DFT results

ordered YAgSTe0.5Se0.5 (No. 1) / DFT-r2SCAN / ΔH_f: -1.4 eV atom⁻¹
MgZnSiO4 (Pmc21), neutral Zn-on-Mg antisite, 28-atom cell, from the pure elements / r2SCAN+D3(BJ) / E_form: 2.9 eV
ordered Ta0.25Nb0.75As0.5P0.5 (No. 5) / DFT-r2SCAN / DOS within ~0.4 eV of E_F: 0.224 states/eV per atom
La3Ni(100) surface (No. 62), 7.0 Å thick layer / DFT-PBEsol / WF: 3.0 eV
V8W(101) surface (No. 139), 8.5 Å thick layer / DFT-r2SCAN / γ_surf: 2.9 J/m2
CaB2S4 (No. 66), substitutional sodium impurity at the calcium site, substituted fraction x = 1/6 / DFT-HSE06 / theoretical largest E_g near the Fermi energy: 3.255 eV / theoretical E_gap (HOMO-LUMO): 0.000 eV
GeSi5(001) surface (No. 11), 9.5 Å slab, dangling bonds saturated with H / HISS / theoretical VBM–CBM gap: 2.0 eV
Zr2TaSe6, neutral zirconium vacancy in a sheet, relative to the pure elements, supercell of 36 atoms / SevenNet-0 (machine-learned potential) / E_form: 3.8 eV